{"compound": "amorphous HfO2 with 6.7 OH per nm²", "system": "reaction Hf(OiPr)4 → Hf(OiPr)3* + OiPr* (Hf(OiPr)4 = tetraisopropoxohafnium), 2.39 nm² cell", "method": "optB88-vdW//r²SCAN+rVV10", "remark": "not checked against measurements; one patch of a glass that a learned potential made; other bonds change too", "reaction energy from the separated reactants to the adsorbed products [eV]": -2.73}
{"compound": "amorphous SiO2 with 4.1 OH per nm²", "system": "reaction O-H* + HfCl4 → O-HfCl3* + HCl at a full inhibitor layer of (dimethylamino)dimethyl(3,3,3-trifluoropropyl)silane (bound by SiMe2(C2H4CF3)(NMe2) + H* → SiC5H10F3* + C2H7N; 2.1 per nm²), 1.45 nm² cell", "method": "r²SCAN+rVV10", "remark": "one patch of a glass that a learned potential made; the slab has a lower form", "d(H–Cl) of the reacting pair at the TS [Å]": 1.37, "d(Hf–O) of the reacting pair at the TS [Å]": 2.05, "d(O–H) of the reacting pair at the TS [Å]": 1.57, "d(Hf–Cl) of the reacting pair at the TS [Å]": 2.71}